DFT results

Q: What does HSE06 give for Li2CdGeO4 (I-42m)?
A: The formation energy is -1.8 eV per atom.

Q: What does r2SCAN+rVV10 give for Cu2HgSnTeSe3 (Cm)?
A: The formation energy is -0.3 eV per atom.

Task: estimate the r2SCAN+U+rVV10 result for Ba6Ti4O13(O2) (P4/nmm).
Answer: formation energy -3.2 eV per atom

Q: What does r2SCAN+rVV10 give for Ac4Si2PO8Cl (P2_1/m)?
A: The formation energy is -3.3 eV per atom.

Task: estimate the HSE06+D3 result for HgCd(OH)2F2 (P2_1).
Answer: formation energy -1.3 eV per atom

Q: What does r2SCAN+rVV10 give for Li2Pb2TeSe2 (R-3m)?
A: The formation energy is -0.9 eV per atom.

Q: What does r2SCAN+rVV10 give for Sr9Bi2Te6 (P-31m)?
A: The formation energy is -1.7 eV per atom.

Task: estimate the r2SCAN+rVV10 result for Ni11Ge3S2 (I4/mmm).
Answer: formation energy -0.3 eV per atom